Formula & Case & Theory & Remark & (0/2-) thermodynamic transition level below the conduction band edge [eV] & (0/2-) thermodynamic transition level above the valence band edge [eV] \\
\hline
oxygen interstitial defect in a-In-Zn-O, In/Zn = 1/3 & at a site where it rests at charge 0 as a peroxide ion, with O bonded to Zn at 1.94 Å, In at 2.17 Å, and O bonded to Zn at 1.98 Å, In at 2.24 Å, In at 2.63 Å & DD-PBE0 & a learned potential made the glass; not checked against measurements, and a related check on crystals missed; one site in one model; includes a lasting rearrangement of the glass & 0.94 & 1.91 \\